DFT results

RPBE//rev-vdW-DF2 run on adsorbed AlCl3 on Al-terminated Al3Ta(110) carrying 8.6 pre-adsorbed F per nm², slab cell with a surface area of 1.4 nm² (remark: the same calculation in rev-vdW-DF2 missed its lab check on clean surfaces; the surface itself rearranges) finished: chemisorption or physisorption energy (negative if bound) = -0.44 eV